According to r²SCAN with semicore states, a Zn atom (bonded to 4 O at 1.90 to 2.03 Å) (the lower in coupling of 2 such) in amorphous oxide of Ga and Zn in the atomic ratio 1:5 (defect-free, quenched sample 4) (remark: such values missed their lab check; a learned potential made the glass; the sign means little, as η is near 1) has a quadrupole coupling C_Q of ⁶⁷Zn of -21.9 MHz.

According to r²SCAN, a Zn atom (bonded to 4 O; 3.01 Å from the defect) at an O vacancy holding one H (charge -1; as H on metal; the missing O was bonded to 1 In and 2 Zn; nearest metals Zn at 1.9 Å, Zn at 2.0 Å, In at 2.4 Å, In at 2.7 Å and Zn at 2.8 Å) in In-Ga-Zn oxide (amorphous, 5:1:6 metal atomic ratio) (remark: such values missed their lab check; a learned potential made the glass; metals trap two of the electrons, and in HSE06 such forms are almost never as stable as charge +1) has a quadrupole coupling C_Q of ⁶⁷Zn of 27.6 MHz and a field-gradient asymmetry η of 0.23.

According to HSE06 on r²SCAN geometries, a Zn atom (bonded to 4 O; 2.49 Å from the defect) at interstitial H (charge +1; as a hydroxyl; nearest metals Zn at 2.4 Å, Ga at 2.4 Å, Zn at 2.5 Å, Zn at 2.7 Å and Ga at 2.9 Å) in amorphous oxide of Ga and Zn in the atomic ratio 1:2 (remark: such values missed their lab check; a learned potential made the glass) has a quadrupole coupling C_Q of ⁶⁷Zn of -46.3 MHz.

According to LAK on r²SCAN geometries, a Zn atom (bonded to 4 O; 3.58 Å from the defect) at interstitial H (charge -1; as H on metal; nearest metals Zn at 1.7 Å, In at 1.9 Å, In at 2.8 Å, Zn at 2.8 Å and Zn at 2.9 Å) in amorphous oxide of In and Zn in the atomic ratio 1:5 (remark: such values missed their lab check; a learned potential made the glass; usually not the lowest form at this charge) has a quadrupole coupling C_Q of ⁶⁷Zn of 12.9 MHz.

According to r²SCAN with semicore states, a Zn atom (bonded to 4 O at 1.94 to 2.08 Å) in amorphous oxide of In and Zn in the atomic ratio 1:2 (defect-free, quenched sample 5) (remark: such values missed their lab check; a learned potential made the glass) has a quadrupole coupling C_Q of ⁶⁷Zn of 21.9 MHz.

At the r²SCAN level, a Zn atom (bonded to 3 O; to 4 O without the defect; 2.25 Å from the defect) at an O vacancy with one H 3.7 Å away (charge -1; as H on metal; the missing O was bonded to 2 Ga and 1 Zn; the metals nearest to the vacant site are Zn at 1.4 Å, In at 1.9 Å, Zn at 2.3 Å, Ga at 3.0 Å and Zn at 3.3 Å) in In-Ga-Zn oxide (amorphous, 1:1:2 metal atomic ratio) (remark: such values missed their lab check; a learned potential made the glass; metals trap two of the electrons, and in HSE06 such forms are almost never as stable as charge +1) shows a quadrupole coupling C_Q of ⁶⁷Zn of 46.3 MHz and a field-gradient asymmetry η of 0.24.

According to LAK on r²SCAN geometries, a Zn atom (bonded to 4 O at 1.94 to 2.02 Å) in amorphous In-Ga-Zn oxide (In:Ga:Zn = 2:1:3) (defect-free, quenched sample 4) (remark: such values missed their lab check; a learned potential made the glass) has a quadrupole coupling C_Q of ⁶⁷Zn of -7.5 MHz.

According to r²SCAN, a Zn atom (bonded to 4 O; 3.63 Å from the defect) at interstitial H (charge -1; as H on metal; nearest metals Zn at 1.7 Å, Ga at 1.8 Å, Zn at 3.1 Å, Zn at 3.2 Å and Ga at 3.2 Å) in amorphous Ga-Zn oxide (Ga:Zn = 1:1) (remark: such values missed their lab check; a learned potential made the glass; usually not the lowest form at this charge; the sign means little, as η is near 1) has a quadrupole coupling C_Q of ⁶⁷Zn of -29.8 MHz and a field-gradient asymmetry η of 0.99.

According to LAK on r²SCAN geometries, a Zn atom (bonded to 4 O; 3.30 Å from the defect) at an O vacancy (charge +2; the missing O was bonded to 1 Ga and 3 Zn; nearest metals Zn at 1.7 Å, Ga at 2.3 Å, Ga at 2.6 Å, Zn at 2.8 Å and Zn at 2.8 Å) in In-Ga-Zn oxide (amorphous, 1:3:6 metal atomic ratio) (remark: such values missed their lab check; a learned potential made the glass; includes a lasting rearrangement of the glass) has a quadrupole coupling C_Q of ⁶⁷Zn of -20.8 MHz.

At the LAK on r²SCAN geometries level, a Zn atom (bonded to 5 O; 3.36 Å from the defect) at an O vacancy holding two H (charge 0; as two H on metals; the missing O was bonded to 3 In and 1 Zn; nearest metals In at 1.7 Å, Zn at 2.3 Å, In at 2.4 Å, In at 2.7 Å and In at 3.6 Å) in amorphous oxide of In and Zn in the atomic ratio 1:3 (remark: such values missed their lab check; a learned potential made the glass) shows a quadrupole coupling C_Q of ⁶⁷Zn of 24.5 MHz.

At the LAK on r²SCAN geometries level, a Zn atom (bonded to 4 O; 3.39 Å from the defect) at an O vacancy with one H 2.2 Å away (charge -1; as H on metal; the missing O was bonded to 1 In, 1 Ga and 2 Zn; the metals nearest to the vacant site are Ga at 1.7 Å, Zn at 1.8 Å, Zn at 2.3 Å, In at 2.4 Å and Zn at 2.9 Å) in InGaZnO₄ quenched into the amorphous state at 3 K ps⁻¹ (remark: such values missed their lab check; a learned potential made the glass; metals trap two of the electrons, and in HSE06 such forms are almost never as stable as charge +1) shows a quadrupole coupling C_Q of ⁶⁷Zn of -24.9 MHz.

At the LAK on r²SCAN geometries level, a Zn atom (bonded to 4 O; 3.70 Å from the defect) at interstitial H (charge -1; as a hydroxyl; nearest metals Zn at 2.6 Å, Zn at 2.6 Å, In at 2.7 Å, In at 2.7 Å and Zn at 3.0 Å) in amorphous In-Zn oxide (In:Zn = 1:1) (remark: such values missed their lab check; a learned potential made the glass; it may ionize in a larger cell; metals trap two of the electrons, and in HSE06 such forms are almost never as stable as charge +1; includes a lasting rearrangement of the glass) shows a quadrupole coupling C_Q of ⁶⁷Zn of 27.6 MHz.

At the LAK on r²SCAN geometries level, a Zn atom (bonded to 4 O; 3.40 Å from the defect) at an O vacancy holding two H (charge +2; as one H on metal and a hydroxyl; the missing O was bonded to 2 Ga and 1 Zn; nearest metals Ga at 1.7 Å, Zn at 2.0 Å, Ga at 2.5 Å, Zn at 2.9 Å and Ga at 3.1 Å) in amorphous oxide of Ga and Zn in the atomic ratio 2:1 (remark: such values missed their lab check; a learned potential made the glass; includes a lasting rearrangement of the glass) shows a quadrupole coupling C_Q of ⁶⁷Zn of -21.6 MHz.